Calculated properties

RbPbIrH6 [F-43m]
functional: LC-ωPBE
lowest zone-centre optic mode frequency (negative when imaginary): 28.53 cm⁻¹

cubic RhPdZnGa [F-43m, #216]
functional: mBEEF
N(E) within ~0.2 eV of E_F: 0.425 states/eV per atom
mean carrier speed at the Fermi energy: 5.298 10⁵ m/s